First-principles data

Calculations on the reaction La-O + H2 → La-H + H-O of one molecule with one La-O bond in amorphous LaAlO3 (at one 2.64 Å bond picked as typical, with the attacked La bonded to 7 O, and the leaving O to 2 Al and 1 La at angles of 92° and 113° to the bond, with the molecule beside it, before it reacts) with r²SCAN+rVV10 (remark: a learned potential made the glass; other bonds change too) yield a partial charge of the attacked lanthanum from Bader analysis of 2.13 e, a q_Bader(leaving O) of -1.63 e, a Bader charge on the attacking H atom of the molecule of 0.01 e and a transferred-H Bader charge of -0.03 e.